Computed values

1. free-standing rutile (P42/mnm) TiO<sub>2</sub>(110) slab with 4 cation layers, 2×1 cell, with 5 H2O taken up on each face per 38 Å² cell: r²SCAN+rVV10 (remark: not checked against measurements) interlayer relaxation between cation layers 1 and 2 relative to the bulk (numbered from the surface, averaged over both faces) 0.3 %, interlayer relaxation between cation layers 2 and 3 relative to the bulk (numbered from the surface, averaged over both faces) 0.4 %
2. a free-standing (-101) film of 8 cation layers cut from monoclinic (P21/c) ZrO2, with 5 H2O taken up on each face per 35 Å² cell: r²SCAN+rVV10 (remark: not checked against measurements) interlayer relaxation between cation layers 1 and 2 relative to the bulk (numbered from the surface, averaged over both faces) -4.2 %, interlayer relaxation between cation layers 2 and 3 relative to the bulk (numbered from the surface, averaged over both faces) 1.3 %, interlayer relaxation between cation layers 3 and 4 relative to the bulk (numbered from the surface, averaged over both faces) 0.2 %, interlayer relaxation between cation layers 4 and 5 relative to the bulk (numbered from the surface, averaged over both faces) -0.2 %
3. substrate-free ultrathin HfO<sub>2</sub> film (polar orthorhombic Pmn21 parent phase, (010) orientation, 6 cation layers), indexed on a 3.4 × 5.1 × 3.8 Å cell, bare: r²SCAN+rVV10 (remark: this method missed its lab check) interlayer relaxation between cation layers 1 and 2 relative to the bulk (numbered from the surface, averaged over both faces) 1.1 %, interlayer relaxation between cation layers 2 and 3 relative to the bulk (numbered from the surface, averaged over both faces) 0.3 %, interlayer relaxation between cation layers 3 and 4 relative to the bulk (numbered from the surface, averaged over both faces) 0.4 %
4. free-standing (-101) slab of monoclinic (P21/c) Hf<sub>0.5</sub>Zr<sub>0.5</sub>O<sub>2</sub> with 8 cation layers, Hf and Zr in alternate planes, with 3 × (O added as a peroxide) on each face per 35 Å² cell: r²SCAN+rVV10 (remark: not checked against measurements) interlayer relaxation between cation layers 1 and 2 relative to the bulk (numbered from the surface, averaged over both faces) 4.0 %, interlayer relaxation between cation layers 2 and 3 relative to the bulk (numbered from the surface, averaged over both faces) 0.9 %, interlayer relaxation between cation layers 3 and 4 relative to the bulk (numbered from the surface, averaged over both faces) 0.2 %, interlayer relaxation between cation layers 4 and 5 relative to the bulk (numbered from the surface, averaged over both faces) 0.4 %